At the PBE+D3(BJ) level, VAsCl [Amm2, no. 38] shows an average DOS within approximately ±0.4 eV of the Fermi level of 0.715 states/eV per atom and a largest on-site spin moment of 1.420 μ_B.
At the GGA-PBE level, CoCu4 [P-1] shows an average DOS within approximately ±0.4 eV of the Fermi level of 0.764 states/eV per atom and a largest on-site spin moment of 1.423 μ_B.
According to GGA-PBEsol, Ti7CN6 [R-3m, no. 166] (ε_[1-100] = -3.6%, uniaxial) has an average DOS within approximately ±0.4 eV of the Fermi level of 0.366 states/eV per atom, a strain energy of 18.91 meV per atom and an axial stress under uniaxial loading (tensile positive) of -17.95 GPa.
According to vdW-DF-cx, Hf6C5N [P-3m1] has an average DOS within approximately ±0.4 eV of the Fermi level of 0.150 states/eV per atom.
At the PBE+D3 level, Mg10TlGa [C2, no. 5] ((001) plane strained biaxially by -3%) shows an average DOS within approximately ±0.4 eV of the Fermi level of 0.391 states/eV per atom.
At the LDA (VWN) level, Re4STe7 [P3m1] shows an average DOS within approximately ±0.4 eV of the Fermi level of 0.865 states/eV per atom and a largest on-site spin moment of 0.000 μ_B.
At the GGA-PBEsol level, WMoAl10 [P312] (+2% biaxial strain in the (10-10) plane) shows an average DOS within approximately ±0.4 eV of the Fermi level of 0.206 states/eV per atom.
At the GGA-PBE level, TiW2NbO8 [Pmmm] (+2% uniaxial strain along [010]) shows an average DOS within approximately ±0.4 eV of the Fermi level of 0.479 states/eV per atom, a strain energy of 6.412 meV per atom and an axial stress under uniaxial loading (tensile positive) of 9.156 GPa.
At the GGA-PBE level, NbMo3N4 [P-6m2, no. 187] (P-6m2-ordered, unlike-pair fraction 12%) shows an average DOS within approximately ±0.4 eV of the Fermi level of 0.457 states/eV per atom.
At the PBE+D2 level, VSi [F-43m] shows an average DOS within approximately ±0.4 eV of the Fermi level of 1.349 states/eV per atom, a spin polarization near EF of 41.29 % and a largest on-site spin moment of 0.572 μ_B.
At the r²SCAN level, Ru11Ir [Pmm2, no. 25] shows an average DOS within approximately ±0.4 eV of the Fermi level of 0.781 states/eV per atom.
According to GGA-PBEsol, NbSiC2 [P3m1, no. 156] (at a pressure of 8 GPa) (remark: doubtful: the average over energy may be far from the value at the Fermi level itself, and can even change the other way) has an average DOS within approximately ±0.4 eV of the Fermi level of 0.259 states/eV per atom.